First-principles data

| Crystal | Symmetry | System | Method | Remark | Result |
|---|---|---|---|---|---|
| NiNbTa(110) | Fmmm | slab thickness = 8.4 Å | DFT (r2SCAN) | - | nearest-neighbor distance averaged over all atoms 2.527 Å; film thickness (nucleus to nucleus) 7.298 Å; shortest interatomic distance d_min 2.417 Å |
| MgCaK2As2 | P-4m2 | point defect Sn_As, sublattice concentration 1/8 | DFT (r2SCAN) | - | energy of substitution 2.2 eV |
| AlTi3Mg2S8 | R-3m | point defect Au_Mg, sublattice concentration 1/4 | DFT (r2SCAN) | - | average DOS within approximately ±0.4 eV of the Fermi level 0.339 states/eV per atom; spin polarization near the Fermi level 86.71 %; total magnetization of the cell 4.986 μ_B; largest on-site spin moment 0.780 μ_B |
| BiNbO4 | P-1 | Pt substituting for Nb (site 1 of 2), 1 in 4 | hybrid DFT (HSE06) | doubtful: it includes the strain energy of another functional's geometry | energy of substitution 9.8 eV |